First-principles data

When WMoTe4 (space group C2/m) (+0.75% uniaxial strain along [010]) is calculated with rev-vdW-DF2, the maximum first-shell W–neighbour separation r$_{max}$ is 2.740 Å and the average transverse strain is -0.151 %.